LaMg<sub>4</sub>Ir<sub>2</sub> (P4<sub>2</sub>/mnm, No. 136) was studied in r2SCAN, where its reflectivity (450 nm) equals 55 %, its reflectivity (550 nm) equals 57 %, its reflectivity (633 nm) equals 59 % and its reflectivity (650 nm) equals 60 %.
Within r2SCAN, AgGa5 (P4/mmm) is found to have a reflectivity (450 nm) of 91 %, a reflectivity (550 nm) of 90 %, a reflectivity (633 nm) of 89 % and a reflectivity (650 nm) of 89 %.
Within r2SCAN, Pd4Au5Ga (C2/m) is found to have a reflectivity (450 nm) of 52 %, a reflectivity (550 nm) of 59 %, a reflectivity (633 nm) of 63 % and a reflectivity (650 nm) of 63 %.
CaNi6As4 (P-6m2) was studied in r2SCAN, where its reflectivity (450 nm) equals 41 %, its reflectivity (550 nm) equals 45 %, its reflectivity (633 nm) equals 47 % and its reflectivity (650 nm) equals 48 %.